Simulation summary

formula  space group  method  result
hexagonal Sc3CoGa5  P-62m  r2SCAN  mean Bader atomic volume of scandium 11.6 Å³; mean Bader atomic volume of cobalt 16.5 Å³; mean Bader atomic volume of gallium 19.8 Å³
hexagonal Zr6GaSn2  P-62m  r2SCAN  mean Bader atomic volume of zirconium 18.8 Å³; mean Bader atomic volume of gallium 24.6 Å³; mean Bader atomic volume of tin 31.4 Å³
RbTl2MoBr6  P21/c  r2SCAN+U+rVV10  mean Bader atomic volume of rubidium 28.3 Å³; mean Bader atomic volume of thallium 32.3 Å³; mean Bader atomic volume of molybdenum 15.3 Å³; mean Bader atomic volume of bromine 37.4 Å³
tetragonal ScAgAl2  P4/mmm  r2SCAN  mean Bader atomic volume of scandium 11.4 Å³; mean Bader atomic volume of silver 23.5 Å³; mean Bader atomic volume of aluminum 17.8 Å³